DFT results

rev-vdW-DF2 predicts that monoclinic VSSe in Cm (cell parameters taken from MoSSe) has a calculated band gap of 0.00 eV.
DFT (r2SCAN) predicts that Hf2Zr2C3O in R-3m has an average volume per atom of 12.6 Å³ per atom.